Formula  System  Functional  Remark  Result
amorphous Al2O3 surface with an OH density of 7.2 nm⁻²  MoCl5 adsorbed on a full inhibitor layer of 1,3-diisopropylimidazol-2-ylidene (bound by IiPr → IiPr*; 0.9 per nm²), surface cell area 1.11 nm², p = 10 Pa  transition-state theory on r2SCAN+rVV10  not checked against measurements; one patch of a glass that a learned potential made; the slab has a lower form; with estimated vibrations  common logarithm of the fraction of sites occupied by the intact molecule at equilibrium at 400 °C, disregarding reactions -0.6
amorphous SiO2 surface with an OH density of 4.1 nm⁻²  Si2Cl6 adsorbed, surface cell area 1.45 nm², p = 10 Pa  transition-state theory on optB88-vdW//r2SCAN+rVV10  not checked against measurements; one patch of a glass that a learned potential made; the slab has a lower form  common logarithm of the fraction of sites occupied by the intact molecule at equilibrium at 250 °C, disregarding reactions -4.1
clean TiN(100)  tricarbonyl(trimethylenemethane)ruthenium adsorbed on a full inhibitor layer of bis(dimethylamino)dimethylsilane (bound by SiMe2(NMe2)2 → SiC4H12N* + C2H6N*; 1.1 per nm²), less one molecule per cell,, surface cell area 1.78 nm², p = 10 Pa  transition-state theory on rev-vdW-DF2//r2SCAN+rVV10  not checked against measurements; its electronic state is in doubt; the adsorbed precursor has a lower state, perhaps behind a barrier; with estimated vibrations  common logarithm of the fraction of sites occupied by the intact molecule at equilibrium at 250 °C, disregarding reactions -8.6
hydroxylated monoclinic ZrO2(-111) facet bearing 4.5 bridging OH groups per square nanometer  tetrakis(dimethylamido)hafnium adsorbed on a full inhibitor layer of ethanol (bound by EtOH + OH* → C2H5O* + H2O; 4.5 per nm²), surface cell area 1.33 nm², p = 10 Pa  transition-state theory on rev-vdW-DF2//r2SCAN+rVV10  not checked against measurements; with estimated vibrations  common logarithm of the fraction of sites occupied by the intact molecule at equilibrium at 250 °C, disregarding reactions -10.8
bare Ru(0001)  MoO2Cl2 adsorbed on a full inhibitor layer of butanal (bound by butanal → C4H7O* + ½ H2; 3.8 per nm²), less one molecule per cell,, 1.57 nm² cell, gas at 10 Pa  transition-state theory on r2SCAN+rVV10  not checked against measurements; with estimated vibrations  common logarithm of the fraction of sites occupied by the intact molecule at equilibrium at 400 °C, disregarding reactions 0.0
AlN(0001) slab in which three of every four top aluminum atoms carry NH2 and the fourth carries NH3  bis(cyclopentadienyl)dihydridomolybdenum adsorbed, surface cell area 1.00 nm², p = 10 Pa  transition-state theory on ωB97M-V//r2SCAN+rVV10  not checked against measurements; the polar slab has an unscreened field  common logarithm of the fraction of sites occupied by the intact molecule at equilibrium at 250 °C, disregarding reactions -5.9
aminated monoclinic HfO2(001), with 3.8 bridging NH2 and 3.8 bridging OH per nm²  butanethiol adsorbed, 1.06 nm² cell, gas at 10 Pa  transition-state theory on ωB97M-V//r2SCAN+rVV10  not checked against measurements; the slab has a lower form  common logarithm of the fraction of sites occupied by the intact molecule at equilibrium at 250 °C, disregarding reactions -5.7
amorphous Si3N4 with 4.3 NH2 and 4.3 NH per nm²  bis(cyclopentadienyl)dimethylhafnium adsorbed on a full inhibitor layer of acetic acid (bound by AcOH + NH2* → C2H3O2* + NH3; 4.3 per nm²), less one molecule per cell,, 1.16 nm² cell, gas at 10 Pa  transition-state theory on HSE06-D3(BJ)//r2SCAN+rVV10  not checked against measurements; one patch of a glass that a learned potential made; the slab has a lower form; with estimated vibrations  common logarithm of the fraction of sites occupied by the intact molecule at equilibrium at 250 °C, disregarding reactions -5.7
amorphous Ta2O5 surface with an OH density of 4.7 nm⁻²  H2 adsorbed on a full inhibitor layer of (dimethylamino)trimethylsilane (bound by SiMe3(NMe2) + H* → SiC3H9* + C2H7N; 3.9 per nm²), surface cell area 1.27 nm², p = 10 Pa  transition-state theory on rev-vdW-DF2//r2SCAN+rVV10  r2SCAN+rVV10 missed its lab check on layers' densities and losses; one patch of a glass that a learned potential made; the slab has a lower form  common logarithm of the fraction of sites occupied by the intact molecule at equilibrium at 250 °C, disregarding reactions -7.2
bare Cu(111)  HfCl4 adsorbed on a full inhibitor layer of hexafluoroacetylacetone (enol) (bound by Hhfac → C5HO2F6* + ½ H2; 2.7 per nm²), 1.48 nm² cell, gas at 10 Pa  transition-state theory on rev-vdW-DF2//r2SCAN+rVV10  not checked against measurements; with estimated vibrations  common logarithm of the fraction of sites occupied by the intact molecule at equilibrium at 250 °C, disregarding reactions -10.5
bare cubic TaN(100), distorted  Mo(CO)6 adsorbed, surface cell area 1.54 nm², p = 10 Pa  transition-state theory on rev-vdW-DF2//r2SCAN+rVV10  not checked against measurements; a structure isn't fully relaxed; its electronic state is in doubt; the ideal slab's distortion is peculiar to this cell  common logarithm of the fraction of sites occupied by the intact molecule at equilibrium at 250 °C, disregarding reactions 0.0
bare W(110)  dichlorobis(cyclopentadienyl)hafnium adsorbed on a full inhibitor layer of (dimethylamino)trimethylsilane (bound by SiMe3(NMe2) → SiC5H14N* + ½ H2; 2.0 per nm²), 1.48 nm² cell, gas at 10 Pa  transition-state theory on optB88-vdW//r2SCAN+rVV10  not checked against measurements; with estimated vibrations  common logarithm of the fraction of sites occupied by the intact molecule at equilibrium at 250 °C, disregarding reactions -7.4